Crystal & System & Method & Remark & Result \\
\hline
the reaction WO(CH3)F3* → WOF3* + CH3* on W(110) & - & r²SCAN+rVV10//rev-vdW-DF2 & this method puts whole depositions too far uphill & reaction energy E_rxn, non-interacting separate adsorbates -1.10 eV \\
reaction Rh(CH2CHCHCH2)(Cp)* → Rh(cyclo[CCHCHCHCH])(CH2CHCHCH2)* + H* on Rh(211) & - & optB88-vdW//rev-vdW-DF2 & this method puts whole depositions too far uphill & reaction energy E_rxn, non-interacting separate adsorbates -0.87 eV \\
amorphous SiO2 with 4.1 OH per nm² & reaction O-[C3H9Si]* + HfCp2Cl2 → O-Hf(C5H5)2Cl* + [C3H9Si]Cl (HfCp2Cl2 = dichlorobis(cyclopentadienyl)hafnium) at a full inhibitor layer of (dimethylamino)trimethylsilane (bound by SiMe3(NMe2) + H* → SiC3H9* + C2H7N; 2.8 per nm²), less one molecule per cell,, 1.45 nm² cell & rev-vdW-DF2//r²SCAN+rVV10 & not checked against measurements; one patch of a glass that a learned potential made; the slab has a lower form & ΔE_rxn (separated reactants → adsorbed products) 1.10 eV; reaction energy from the separated reactants to the separated products -0.08 eV \\
clean Ru(0001) & reaction RuO4 → RuO3* + O* at a full inhibitor layer of thiophene (bound by thiophene → C4H4S*; 2.5 per nm²), less one molecule per cell,, 1.57 nm² surface unit cell & rev-vdW-DF2//r²SCAN+rVV10 & not checked against measurements; other bonds change too & ΔE_rxn (separated reactants → adsorbed products) -3.99 eV \\
(2×1)-reconstructed Si(100) carrying one H on every dimer atom & etch step (*O)2(*SiH)SiH + H(g) → (*O)2SiH2 + *SiH• (H• breaking the Si-Si dimer bond; O inserted in two of its back bonds), surface unit cell of 1.18 nm² & ωB97M-V//r²SCAN+rVV10 & not checked against measurements & product energy with respect to the separated reactants -1.46 eV \\
CH3CCCCH3* + O* -> CH3CCCCH2* + OH* on Mo (110) & - & optB88-vdW//rev-vdW-DF2 & not checked against measurements & reaction energy E_rxn, non-interacting separate adsorbates 1.04 eV \\
the reaction NH3* + O* → NH2* + OH* on Al/Ni-terminated NiAl(110) & - & RPBE//rev-vdW-DF2 & not checked against measurements & reaction energy E_rxn, non-interacting separate adsorbates 0.60 eV \\
amorphous HfO2 with 6.7 OH/nm² & reaction O-H* + HfCp(NMe2)3 → O-Hf(C5H5)(NMe2)2* + HNMe2 (HfCp(NMe2)3 = (cyclopentadienyl)tris(dimethylamido)hafnium) at a full inhibitor layer of (dimethylamino)trimethylsilane (bound by SiMe3(NMe2) + H* → SiC3H9* + C2H7N; 2.5 per nm²), 1.19 nm² surface unit cell & HSE06-D3(BJ)//r²SCAN+rVV10 & not checked against measurements; a surface atom is drawn up, over an unknown barrier; one patch of a glass that a learned potential made; other bonds change too; the separated products may be too high & reaction energy from the separated reactants to the separated products 0.05 eV \\